{"formula": "hydroxylated monoclinic HfO2 (-111) with terminal OH, bridging OH and H2O densities of 2.3, 2.3 and 2.3 nm⁻² respectively", "case": "reaction O-H* + BCl3 → O-BCl2* + HCl (first ligand exchange), 1.31 nm² cell", "xc": "r²SCAN+rVV10", "remark": "other bonds change too; charges from the smooth valence density", "transition-state Bader charge of the reacting oxygen atom [e]": -1.51, "transition-state Bader charge of the reacting hydrogen atom [e]": 0.67, "transition-state Bader charge of the reacting boron atom [e]": 2.19, "transition-state Bader charge of the reacting chlorine atom [e]": -0.70}
{"formula": "α-cristobalite SiO2(101) slab with 4.9 single Si–OH groups per square nanometer of surface", "case": "reaction O-SiH2(SiH3)* + H2O → O-SiH2(OH)* + SiH4 (co-reactant's ligand exchange; following O-H* + Si3H8 → O-SiH2(SiH3)* + SiH4; the grafted Si is bonded to one O of the surface), 1.63 nm² cell", "xc": "r²SCAN+rVV10", "remark": "charges from the smooth valence density", "transition-state Bader charge of the reacting oxygen atom [e]": -1.49, "transition-state Bader charge of the reacting hydrogen atom [e]": 0.66}
{"formula": "bare monoclinic WO3(001)", "case": "etch step CH3Cl(g) → CH3 (on 1 O) + Cl (on 1 W) (CH3Cl breaking its C-Cl bond), 1.08 nm² cell", "xc": "r²SCAN+rVV10", "transition-state Bader charge of the reacting O atom [e]": -0.86}
{"formula": "hydroxylated hexagonal La2O3(0001) at a coverage of 10.0 OH per nm²", "case": "reaction O-H* + O-Zr(NMe2)3* → (O)2Zr(NMe2)2* + HNMe2 (later ligand exchange; following O-H* + Zr(NMe2)4 → O-Zr(NMe2)3* + HNMe2; the grafted Zr is bonded to one O and two OH of the surface), 1.20 nm² cell", "xc": "r²SCAN+rVV10", "transition-state Bader charge of the reacting O atom [e]": -1.36, "transition-state Bader charge of the reacting H atom [e]": 0.55, "transition-state Bader charge of the reacting Zr atom [e]": 2.55, "transition-state Bader charge of the reacting N atom [e]": -1.22}
{"formula": "bare (0001) surface of α-Al2O3", "case": "reaction SiCl3* → SiCl2* + Cl* (further dissociation; following Si2Cl6 → SiCl3* + SiCl3*; the grafted Si is bonded to one O of the surface; SiCl3 = trichlorosilyl), 1.37 nm² cell", "xc": "r²SCAN+rVV10", "transition-state Bader charge of the reacting O atom [e]": -1.72, "transition-state Bader charge of the reacting Al atom [e]": 2.56, "transition-state Bader charge of the reacting Si atom [e]": 3.15, "transition-state Bader charge of the reacting Cl atom [e]": -0.81}
{"formula": "bixbyite Y2O3(111) ALD starting surface with 3.1 bridging hydroxyls (OH) per nm²", "case": "reaction O-H* + TiCl4 → O-TiCl3* + HCl (first ligand exchange), 1.94 nm² cell", "xc": "r²SCAN+rVV10", "transition-state Bader charge of the reacting O atom [e]": -1.10, "transition-state Bader charge of the reacting H atom [e]": 0.47, "transition-state Bader charge of the reacting Ti atom [e]": 2.14, "transition-state Bader charge of the reacting Cl atom [e]": -0.54}